Calculated properties

Compound, Space group, Case, Method, Remark, E_surf [J/m^2]
Sc3Pt2Sn3(10-10) surface, "P-62m, no. 189", 6.4-Å-thick slab, HSE06, doubtful: it includes the strain energy of another functional's geometry, 1.47